First-principles data

Crystal	Space group	Case	Functional	Result
barium phosphate	R-3m, #166	Na-for-Ba substitution, site 6c at 0 0 0.21	r2SCAN with HSE06 band edges	zero-phonon line for electron capture in charge state 0 5.76 eV; relaxation energy E_rel (electron capture, initial charge 0) 1.44 eV; mean energy of the phonons coupled to electron capture by a center of charge 0 71 meV; Huang–Rhys factor S (lower bound, electron capture, q = 0) 20.4; classical energy barrier to non-radiative electron capture by the defect in charge state 0 3.24 eV; luminescence peak if a centre of charge 0 captures an electron radiatively 4.32 eV
Cu3SbSe3	Pnma, #62	F-for-Se substitution, site 8d at 0.16 0.06 0.84	r2SCAN with HSE06 band edges	transition level ε(-/+) measured from the VBM 0.70 eV; transition level ε(-/+) measured down from the CBM 0.61 eV